DFT results

Compound & System & Method & Remark & Result \\
\hline
amorphous HfO2 with 6.7 F per nm² & reaction MoO2Cl2 → MoO2Cl* + Cl* (with one of the surface's O pulled off it and onto the Mo in the product's settled form), 1.19 nm² cell & HSE06-D3(BJ)//r²SCAN+rVV10 & r2SCAN+rVV10 missed its lab check on barriers; includes a rearrangement of the surface; one patch of a glass that a learned potential made; the slab has a lower form & activation barrier from the adsorbed state 0.70 eV \\
bare W(110) & (tert-butylimido)tris(dimethylamido)tantalum adsorbed on a full inhibitor layer of aniline (bound by aniline → C6H6N* + ½ H2; 2.7 per nm²), 1.48 nm² cell & r²SCAN+rVV10 & - & shortest distance from the molecule's H to an inhibitor's C 2.51 Å; height of the precursor's Ta relative to the undisturbed layer's topmost non-H atom 1.7 Å; Q$_{Bader}$(adsorbate) -0.01 e \\
methylated amorphous SiO2 (a model of SiOCH), with 2.8 Si-CH3 and 1.4 OH per nm², carrying the product of O-H* + Mo(cht)(CO)3 → O-Mo(CO)3(cht·H)* & reaction Mo(CO)3(cht·H)* + H2 → MoH(CO)3(cht·H)* + H* (with that H on an atom that held the fragment), 1.45 nm² cell & rev-vdW-DF2//r²SCAN+rVV10 & not checked against measurements; a higher saddle may lie on the way; one patch of a glass that a learned potential made; the precursor's own reaction is doubtful; the slab may have a lower form & activation barrier from the adsorbed state 1.01 eV; transition-state energy relative to the separated reactants 0.93 eV \\
bare TiN(100) & reaction [C2H5S]* + Mo(CO)6 → [C2H5S]Mo(CO)5* + CO at a full inhibitor layer of diethyl sulfide (bound by Et2S → C2H5S* + C2H5*; 2.2 per nm²), less one molecule per cell,, 1.78 nm² cell, gas at 10 Pa & transition-state theory on rev-vdW-DF2//r²SCAN+rVV10 & not checked against measurements; an unconfirmed saddle; with estimated vibrations & Arrhenius activation energy of the reaction from the adsorbed state at 250 °C 1.05 eV; log10[k(250 °C)/s⁻¹] for the adsorbed precursor state reacting 3.0; log10(k_−1/s⁻¹) for the reverse step at 250 °C 7.1; log10 of the reaction probability per surface collision at 250 °C -8.4 \\
bare Ru(0001) & reaction HfCp2Me2 → C12H15Hf* + H* (by C-H scission; HfCp2Me2 = bis(cyclopentadienyl)dimethylhafnium) at a full inhibitor layer of (dimethylamino)trimethylsilane (bound by SiMe3(NMe2) → SiC5H14N* + ½ H2; 1.9 per nm²), less one molecule per cell,, 1.57 nm² cell, gas at 10 Pa & transition-state theory on r²SCAN+rVV10 & not checked against measurements; an unconfirmed saddle; no path to this product was searched; the inhibitors move aside, over an unknown barrier; with estimated vibrations & log10 of the net rate per site in s⁻¹ at 150 °C, for this reaction in the absence of competing ones 4.1; log10 of the net rate per site in s⁻¹ at 250 °C, for this reaction in the absence of competing ones 4.1; log10 of the net rate per site in s⁻¹ at 350 °C, for this reaction in the absence of competing ones 4.1 \\
bare Cu(111) & reaction Ru(tmm)(CO)3 → Ru(tmm)(CO)2* + CO* (Ru(tmm)(CO)3 = tricarbonyl(trimethylenemethane)ruthenium) at a full inhibitor layer of p-toluidine (bound by toluidine → C7H8N* + ½ H2; 4.0 per nm²), less one molecule per cell,, 1.48 nm² cell & r²SCAN+rVV10 & not checked against measurements; the inhibitors move aside, over an unknown barrier; the top may be a constrained point on the way into the layer & transition-state energy relative to the separated reactants -0.09 eV; ΔE$_{TS}$ = E$_{TS}$(with inhibitor) − E$_{TS}$(without inhibitor), best site on each surface 0.53 eV \\
amorphous MoO3 with 4.1 OH per nm² (a model of molybdenum's native oxide), carrying the product of Ru(PhEt)(Et-chd) → Ru(PhEt)* + Et-chd & reaction Ru(PhEt)* + H2 → Ru(H2)* + PhEt, 1.46 nm² cell, gas at 10 Pa & transition-state theory on rev-vdW-DF2//r²SCAN+rVV10 & not checked against measurements; a lower path may exist; a structure isn't fully relaxed; from a constrained structure, not a true saddle; includes a rearrangement of the surface; its electronic state is in doubt; one patch of a glass that a learned potential made; the precursor's own reaction is doubtful; with estimated vibrations & Arrhenius activation energy of the reaction from the adsorbed state at 250 °C 0.73 eV; log10[k(250 °C)/s⁻¹] for the adsorbed precursor state reacting 7.5 \\